Calculated properties

| Crystal | Space group | System | Method | Bulk modulus [GPa] |
|---|---|---|---|---|
| cubic Mo6RhGa | Pm-3 | - | PET-OMat-S (machine-learned potential) | 226 |
| FrKAgAuTe2 | P3m1 | 1 + 1 superlattice | PET-MAD-S 1.6 (machine-learned potential) | 19 |